DFT results

- amorphous-phase InGaZnO4, H atom (neighbours Ga at 1.56 Å (which has 4 O); nearest O at 2.81 and 2.84 Å) at an O vacancy holding one H (charge -1; as H on metal; the missing O was bonded to 2 Ga and 1 Zn; nearest metals Ga at 1.9 Å, Zn at 2.5 Å, Ga at 2.9 Å, Ga at 3.1 Å and In at 3.6 Å): LAK on r2SCAN geometries (remark: such values missed their lab check, which had only other elements; a learned potential made the glass; metals trap two of the electrons, and in HSE06 such forms are almost never as stable as charge +1; includes a lasting rearrangement of the glass) ²H quadrupole coupling constant C_Q 0.078 MHz, asymmetry parameter η of the electric field gradient tensor 0.01